First-principles data

Q: What does DD-PBE0 on HSE06 geometries give for Na on Mg's site next to a vacancy of O in MgO (Fm-3m) (charge 0, spin 1/2, about C4v symmetry, nucleus: Mg with 5 O at 2.02 to 2.10 Å, 3.13 Å from the atom with the most spin, mean of 4 alike) (remark: the isotropic part lacks core polarization)?
A: The isotropic HFCC of magnesium-25 is -11.9 MHz and the ²⁵Mg axial hyperfine parameter b (A∥ = a + 2b) is -1.43 MHz.

Q: What does HSE06 give for the Cl-Mg pair (ClO–MgZr) in monoclinic zirconium dioxide (P21/c) (charge 0, spin 1/2, on the O site with 3 Zr at a mean 2.09 Å, about C1 symmetry, nucleus: Mg with 5 O at 1.95 to 2.45 Å and 1 Cl at 2.34 Å, part of the defect, 2.33 Å from the atom with the most spin) (remark: this charge is never the stable one; the isotropic part lacks core polarization)?
A: The isotropic HFCC of magnesium-25 is 1.31 MHz and the ²⁵Mg axial hyperfine parameter b (A∥ = a + 2b) is -0.23 MHz.

Task: estimate the DD-PBE0 on HSE06 geometries result for the Mg-Mg pair (MgTi–MgTi) in rutile (titanium dioxide) (charge -1, spin 1/2, about C1 symmetry, nucleus: Mg with 6 O at 1.90 to 2.07 Å, part of the defect, 2.07 Å from the atom with the most spin) (remark: this charge is never the stable one; the isotropic part lacks core polarization).
Answer: isotropic HFCC of magnesium-25 1.61 MHz and ²⁵Mg axial hyperfine parameter b (A∥ = a + 2b) -0.24 MHz

Task: estimate the r2SCAN on HSE06 geometries result for the F-Mg pair (FO–MgAl) in corundum (aluminum oxide) (charge +1, spin 1/2, about C1 symmetry, nucleus: Mg with 1 F at 1.93 Å and 5 O at 1.93 to 2.22 Å, part of the defect, 2.22 Å from the atom with the most spin) (remark: HSE06, which gave the structure, may spread the hole too far; the isotropic part lacks core polarization).
Answer: isotropic HFCC of magnesium-25 1.92 MHz and ²⁵Mg axial hyperfine parameter b (A∥ = a + 2b) -0.43 MHz

Task: estimate the DD-PBE0 on HSE06 geometries result for Mg on Hf's site next to interstitial Li in monoclinic HfO2 (P21/c) (charge 0, spin 1/2, about C1 symmetry, nucleus: Mg with 6 O at 2.01 to 2.27 Å and 1 Li at 2.35 Å, part of the defect, 2.26 Å from the atom with the most spin) (remark: this charge is never the stable one; the isotropic part lacks core polarization).
Answer: isotropic HFCC of magnesium-25 1.59 MHz and ²⁵Mg axial hyperfine parameter b (A∥ = a + 2b) -0.22 MHz

Task: estimate the r2SCAN on HSE06 geometries result for a Mg-vacancy complex (MgC–VC) in cubic diamond (carbon) (charge -3, spin 1/2, about Ci symmetry, nucleus: Mg with 6 C at 2.05 to 2.07 Å, part of the defect, 2.06 Å from the atom with the most spin) (remark: the isotropic part lacks core polarization).
Answer: isotropic HFCC of magnesium-25 6.24 MHz and ²⁵Mg axial hyperfine parameter b (A∥ = a + 2b) -0.14 MHz

Task: estimate the HSE06 result for the Mg-Si pair (MgSi–SiC) in 4H-silicon carbide (4H polytype, charge -1, spin 1/2, on the quasi-cubic site of C and the quasi-cubic site of Si, about C3v symmetry, nucleus: Mg with 4 C at 2.03 to 2.41 Å and 4 Si at 2.40 to 2.64 Å, part of the defect, 2.4 Å from the atom with the most spin) (remark: the isotropic part lacks core polarization).
Answer: isotropic HFCC of magnesium-25 3.40 MHz and ²⁵Mg axial hyperfine parameter b (A∥ = a + 2b) -2.67 MHz